Compound & System & Functional & Shortest bond from adsorbate O to surface Pd [Å] & Largest change in d(C–O) from the free to the adsorbed molecule [Å] & Largest change in d(O–H) from the free to the adsorbed molecule [Å] & Largest change in C-C bond length on adsorption [Å] \\
\hline
adsorbed acetic acid on the bare (111) surface of palladium & molecular adsorption, coverage 0.95 nm⁻² & r2SCAN+rVV10 & 2.18 & -0.042 & 0.034 & -0.004 \\